Calculated properties

| formula | space group | system | theory | remark | result |
|---|---|---|---|---|---|
| MnNb4Te4 | Ibam, orthorhombic | - | r²SCAN+rVV10 | - | maximum local moment m_max 1.99 μB; magnetic polarization J 0.00 T; magnitude of the spin polarization at the Fermi level 0.00 %; energy gain of the FM state over the most stable alternative spin configuration -18 meV per magnetic atom |
| Na3CoO(CO3)2 | P-1, triclinic | - | HSE | - | enthalpy of formation -1.49 eV/atom |
| ZrIrAs | Pnma, orthorhombic | - | r²SCAN+rVV10 | - | volume 16.5 Å3/atom |
| Ti3FeC4 | Cmmm, orthorhombic | double counting: fixed, bands: pbesol, kelvin: 600 | PBEsol+DMFT at 600 K with a fixed double counting, paramagnetic | - | gap in the paramagnetic DMFT spectral function 0.0 eV; DMFT mass enhancement 1/Z 1.59; DMFT electronic specific heat coefficient per formula unit 17.5 mJ/(mol K²); largest long-lived local moment of the paramagnet along a single axis from dynamical mean-field theory 0.76 μB; largest DMFT instantaneous on-site magnetic moment (z component) 1.85 μB |
| Nb2VN3 | P63/mmc, hexagonal | j: 0.3, double counting: following, bands: r2scan, kelvin: 600 | r²SCAN+DMFT at 600 K with J = 0.3 eV | - | share of the density of states projected onto magnetic ions at the poorer gap edge in dynamical mean-field theory (0 if there is no gap or a wide band sets it) 0.00 % |
| Cs8AuIn8Ga3 | R-3c, rhombohedral | - | DD-r²SCANH with spin-orbit coupling | - | computed E_gap 1.06 eV |
| CrPoI | P21/m, monoclinic | - | r²SCAN+rVV10 | - | volume 30.7 Å3/atom |
| La3Co2TlSn6 | Cmmm, orthorhombic | - | r²SCAN | the magnetic order is undecided | net spin moment 0.14 μB per atom |
| BaAgCl4 | Cmc21, orthorhombic | - | HSE | - | computed E_gap 0.00 eV |
| magnesium tetraborate | Cc, monoclinic | - | r²SCAN+rVV10 | - | volume 9.3 Å3/atom |
| L12 Fe3Ge | - | (221) surface plane | r²SCAN+rVV10 | - | work function φ 4.37 eV |
| Ir4Si3 | Pnma | - | r²SCAN | - | volume 14.6 Å3/atom |
| ZnSbCl7 | C2/c, monoclinic | - | r²SCAN+rVV10 | - | computed E_gap 2.10 eV |
| ordered Cs0.25Rb0.75Au | Pmm2, orthorhombic | - | HSE | - | computed E_gap 0.22 eV |
| Ba6AuScHf2Ti2O18 | Immm | - | r²SCAN | - | rigidity modulus 98 GPa; Young's modulus E 245 GPa |
| Sc2TiO5 | C2/m, monoclinic | - | r²SCAN | - | net spin moment 0.00 μB per atom |
| Mn2BeSi3 | P4/mmm, tetragonal | - | r²SCAN | - | mass density 5.31 g/cm³; energy relative to competing phases 43 meV per atom; cohesive energy E_c 4.27 eV/atom; electronic DOS g(E_F) 0.18 per eV per atom |
| CaSc2SiSe6 | P-1, triclinic | - | r²SCAN+rVV10 | - | enthalpy of formation -1.55 eV/atom |
| Mg3Co4Ge3 | I4/mmm, tetragonal | - | r²SCAN | - | enthalpy of formation -0.18 eV/atom |
| lithium nitrate | P6122, hexagonal | start: r²SCAN | derived from DFT (r²SCAN) | - | r²SCAN bandgap before the G₀W₀ correction 4.17 eV |
| Mn2IrAl | P1 | - | r²SCAN | - | net spin moment 0.00 μB per atom |
| Ga2SnO3 | P2/m, monoclinic | - | r²SCAN+rVV10 | - | volume 13.3 Å3/atom |
| CoRhZrTe6 | P-31c, trigonal | - | r²SCAN+rVV10 | - | enthalpy of formation -0.46 eV/atom |
| Co3AlO6 | R3 | - | r²SCAN | - | volume 8.5 Å3/atom |
| Rb3RhO2 | P41212, tetragonal | - | r²SCAN | - | mass density 4.27 g/cm³; energy relative to competing phases 17 meV per atom; cohesive energy E_c 3.26 eV/atom |
| Cu2Mo2Te5 | P21/m, monoclinic | - | r²SCAN+rVV10 | - | net spin moment 0.00 μB per atom |
| ThScPt2 | Fm-3m, cubic | (111) surface plane | r²SCAN | perhaps lowered by a distortion | E_surf 0.89 J/m2 |
| MoPNSe3 | Pm, monoclinic | - | r²SCAN+rVV10 | - | net spin moment 0.00 μB per atom |
| Na5AlS4 | Pmc21, orthorhombic | treated as non-magnetic | r²SCAN+rVV10 | - | computed E_gap 3.25 eV |
| Cu2NiCl6 | C2/m | (201) surface | r²SCAN+U | - | E_surf 0.06 J/m2 |
| Ni3CuGe3Si | Pm, monoclinic | - | r²SCAN+rVV10 | - | rigidity modulus 55 GPa; Young's modulus E 145 GPa |
| Re2Ru3Os2Ir5 | Amm2, orthorhombic | - | the RPA on the volume (on r²SCAN's orbitals) | - | RPA equilibrium volume 14.09 Å3/atom |